{"formula": "cubic BAs", "sg": "F-43m", "case": "neutral As interstitial, 32-atom cell", "xc": "DFT (LDA)", "net spin magnetic moment per cell [Bohr magnetons]": 0.926, "maximum site-projected spin moment [Bohr magnetons]": 0.221}
{"formula": "GaAl₂N₃", "sg": "P3m1, #156", "case": "Sn substituting for Al (site 2 of 2), 1 out of 8", "xc": "DFT-PBEsol", "remark": "doubtful", "net spin magnetic moment per cell [Bohr magnetons]": 0.475, "maximum site-projected spin moment [Bohr magnetons]": 0.049}
{"formula": "nitratine (NaNO3)", "sg": "R-3c", "case": "F substituting for O, 16.7% F", "xc": "DFT-PBE", "net spin magnetic moment per cell [Bohr magnetons]": 1, "maximum site-projected spin moment [Bohr magnetons]": 0.188}
{"formula": "Tl3AsO4", "sg": "P63", "case": "Si substituting for As, 1 in 4", "xc": "AM05", "remark": "doubtful", "net spin magnetic moment per cell [Bohr magnetons]": 0.332, "maximum site-projected spin moment [Bohr magnetons]": 0.045}
{"formula": "ferroelectric orthorhombic hafnia", "case": "neutral Hf vacancy defect, supercell size: 24 atoms", "xc": "AM05", "remark": "doubtful: the moment doesn't fit the electron count, so bands are partly filled on this k-mesh", "net spin magnetic moment per cell [Bohr magnetons]": 1.056, "maximum site-projected spin moment [Bohr magnetons]": 0.535}
{"formula": "AlSc4N5", "sg": "R-3m", "case": "neutral Al vacancy, 40-atom cell", "xc": "DFT-PBE", "remark": "doubtful: the moment doesn't fit the electron count, so bands are partly filled on this k-mesh", "net spin magnetic moment per cell [Bohr magnetons]": 1.593, "maximum site-projected spin moment [Bohr magnetons]": 0.195}
{"formula": "ScGaAl2N4", "sg": "Pm", "case": "neutral N vacancy (next to 1 Al, 1 Ga and 2 Sc), under +3% of biaxial strain in the (010) plane ({11-20} on the underlying hexagonal axes), 32-atom cell", "xc": "DFT-PBEsol", "net spin magnetic moment per cell [Bohr magnetons]": 1, "maximum site-projected spin moment [Bohr magnetons]": 0.086}
{"formula": "HgMnO3", "sg": "Pm-3m", "case": "neutral Hg-on-Mn antisite, 40-atom cell", "xc": "DFT-r2SCAN", "net spin magnetic moment per cell [Bohr magnetons]": 21.79, "maximum site-projected spin moment [Bohr magnetons]": 2.423}
{"formula": "WMo3S6Se2", "sg": "P3m1", "case": "neutral S vacancy (site 4 of 6), 36-atom cell", "xc": "PBE+D3(BJ)", "net spin magnetic moment per cell [Bohr magnetons]": 0.090, "maximum site-projected spin moment [Bohr magnetons]": 0.023}
{"formula": "ordered W₀.₅Mo₀.₅Te₂", "sg": "P-6m2, #187", "case": "In substituting for Mo, 1 out of 4", "xc": "DFT-HSE06", "remark": "doubtful", "net spin magnetic moment per cell [Bohr magnetons]": 0.500, "maximum site-projected spin moment [Bohr magnetons]": 0.061}
{"formula": "W2Se3Te", "sg": "P3m1", "case": "Bi substituting for Te, 1 in 4", "xc": "DFT-PBEsol", "remark": "doubtful: the moment doesn't fit the electron count, so bands are partly filled on this k-mesh", "net spin magnetic moment per cell [Bohr magnetons]": 0.643, "maximum site-projected spin moment [Bohr magnetons]": 0.139}
{"formula": "ordered AlTe₀.₂₅Se₀.₅S₀.₂₅", "sg": "P3m1, #156", "case": "Br substituting for Se (site 2 of 2), 1 out of 8", "xc": "PBEsol0", "remark": "doubtful", "net spin magnetic moment per cell [Bohr magnetons]": 0.500, "maximum site-projected spin moment [Bohr magnetons]": 0.023}
{"formula": "potassium lanthanum fluoride", "sg": "Pmn2₁, #31", "case": "Ca substituting for K, 1 out of 4", "xc": "DFT-PBEsol", "net spin magnetic moment per cell [Bohr magnetons]": 0.926, "maximum site-projected spin moment [Bohr magnetons]": 0.212}
{"formula": "titanium orthosilicate", "sg": "Pmn2₁, #31", "case": "As substituting for O (next to 1 Si and 2 Ti), As doping level: 12.5%", "xc": "PBE+D2", "net spin magnetic moment per cell [Bohr magnetons]": 1, "maximum site-projected spin moment [Bohr magnetons]": 0.263}
{"formula": "ordered PbZr₀.₅Ti₀.₅O₃", "sg": "Pm, #6", "case": "neutral interstitial Ti, supercell size: 30 atoms", "xc": "SCAN", "remark": "doubtful: the moment doesn't fit the electron count, so bands are partly filled on this k-mesh", "net spin magnetic moment per cell [Bohr magnetons]": 1.5, "maximum site-projected spin moment [Bohr magnetons]": 0.596}
{"formula": "In₂GaN₃", "sg": "P3m1, #156", "case": "neutral Ga vacancy defect (site 1 of 2), supercell size: 36 atoms", "xc": "PBEsol+D3(BJ)", "remark": "doubtful: the moment doesn't fit the electron count, so bands are partly filled on this k-mesh", "net spin magnetic moment per cell [Bohr magnetons]": 2.75, "maximum site-projected spin moment [Bohr magnetons]": 0.235}
{"formula": "MgZn3S3Se", "sg": "R3m", "case": "Ga substituting for Zn (next to 4 S), 1 in 12", "xc": "MS2", "remark": "doubtful: the moment doesn't fit the electron count, so bands are partly filled on this k-mesh", "net spin magnetic moment per cell [Bohr magnetons]": 0.631, "maximum site-projected spin moment [Bohr magnetons]": 0.189}
{"formula": "ordered In₀.₅Ga₀.₅AlO₃", "sg": "R3, #146", "case": "Sn substituting for In, 1 out of 4", "xc": "DFT (LDA)", "remark": "doubtful", "net spin magnetic moment per cell [Bohr magnetons]": 0.479, "maximum site-projected spin moment [Bohr magnetons]": 0.152}
{"formula": "Cs₃La₃Si₂I₄", "sg": "Cc, #9", "case": "neutral I vacancy defect (site 2 of 4), supercell size: 24 atoms", "xc": "DFT-r2SCAN", "net spin magnetic moment per cell [Bohr magnetons]": 1, "maximum site-projected spin moment [Bohr magnetons]": 0.090}
{"formula": "NiBrI", "sg": "R3m", "case": "S substituting for Br, 1 in 8", "xc": "vdW-DF", "remark": "doubtful: the moment doesn't fit the electron count, so bands are partly filled on this k-mesh", "net spin magnetic moment per cell [Bohr magnetons]": 0.783, "maximum site-projected spin moment [Bohr magnetons]": 1.280}
{"formula": "In₄PN₃", "sg": "P-43m, #215", "case": "neutral In-on-P antisite defect, supercell size: 32 atoms", "xc": "DFT-PBEsol", "remark": "doubtful: the moment doesn't fit the electron count, so bands are partly filled on this k-mesh", "net spin magnetic moment per cell [Bohr magnetons]": 2.962, "maximum site-projected spin moment [Bohr magnetons]": 0.761}
{"formula": "ordered Hf₀.₂₅Zr₀.₅Ti₀.₂₅O₂", "sg": "Fmm2, #42", "case": "N substituting for O (4-fold site), 1 out of 16", "xc": "DFT-PBEsol", "remark": "doubtful: it relaxed to a cell whose proportions differ from the given one's by over 8%", "net spin magnetic moment per cell [Bohr magnetons]": 1, "maximum site-projected spin moment [Bohr magnetons]": 0.422}
{"formula": "ordered In₀.₄Ga₀.₄Al₀.₂As", "sg": "R3m, #160", "case": "neutral In-on-As antisite defect (next to 1 Al and 3 In), supercell size: 40 atoms", "xc": "DFT-PBEsol", "remark": "doubtful", "net spin magnetic moment per cell [Bohr magnetons]": 0.171, "maximum site-projected spin moment [Bohr magnetons]": 0.012}
{"formula": "β-manganese pyrovanadate", "case": "neutral O vacancy defect (2-fold site), supercell size: 33 atoms", "xc": "DFT-PBE", "remark": "not the ground state", "net spin magnetic moment per cell [Bohr magnetons]": 32, "maximum site-projected spin moment [Bohr magnetons]": 3.769}
{"formula": "ordered In₀.₅Ga₀.₅N", "sg": "P-4m2, #115", "case": "neutral In vacancy defect, 32-atom supercell, -0.5% in-plane biaxial strain, (001)-oriented in the ordered crystal's frame", "xc": "PBEsol0", "net spin magnetic moment per cell [Bohr magnetons]": 3, "maximum site-projected spin moment [Bohr magnetons]": 0.537}
{"formula": "ordered W₀.₅Mo₀.₅Se₁.₅Te₀.₅", "sg": "P3m1, #156", "case": "neutral Mo vacancy defect (next to 3 Se and 3 Te), supercell size: 36 atoms", "xc": "r²SCAN+D3(BJ)", "remark": "doubtful", "net spin magnetic moment per cell [Bohr magnetons]": 0.125, "maximum site-projected spin moment [Bohr magnetons]": 0.030}
{"formula": "molybdenum(VI) oxide-II", "case": "P substituting for O (site 2 of 3), 1 out of 24", "xc": "DFT (LDA)", "remark": "doubtful: the moment doesn't fit the electron count, so bands are partly filled on this k-mesh", "net spin magnetic moment per cell [Bohr magnetons]": 0.635, "maximum site-projected spin moment [Bohr magnetons]": 0.039}
{"formula": "4H-Ge", "sg": "P63/mmc", "case": "neutral Ge vacancy (site 1 of 2), 32-atom cell", "xc": "DFT-r2SCAN", "remark": "doubtful", "net spin magnetic moment per cell [Bohr magnetons]": 0.110, "maximum site-projected spin moment [Bohr magnetons]": 0.018}
{"formula": "triarsenic acid", "sg": "P-1, #2", "case": "neutral H vacancy defect (site 1 of 3), supercell size: 36 atoms", "xc": "DFT (LDA)", "net spin magnetic moment per cell [Bohr magnetons]": 1, "maximum site-projected spin moment [Bohr magnetons]": 0.661}
{"formula": "BN", "sg": "Cmc21", "case": "Si substituting for N, under +1.6% of biaxial strain in the (11-20) plane, 1 in 16", "xc": "DFT-PBEsol", "net spin magnetic moment per cell [Bohr magnetons]": 0.999, "maximum site-projected spin moment [Bohr magnetons]": 0.182}
{"formula": "Sc3InN4", "sg": "Cmmm", "case": "neutral N vacancy (next to 1 In and 5 Sc), 32-atom cell", "xc": "DFT-r2SCAN", "remark": "doubtful", "net spin magnetic moment per cell [Bohr magnetons]": 0.373, "maximum site-projected spin moment [Bohr magnetons]": 0.037}
{"formula": "ordered K₀.₈Na₀.₂Cl", "sg": "I4/m, #87", "case": "neutral H in an interstitial position, supercell size: 30 atoms", "xc": "RPBE", "net spin magnetic moment per cell [Bohr magnetons]": 1, "maximum site-projected spin moment [Bohr magnetons]": 0.350}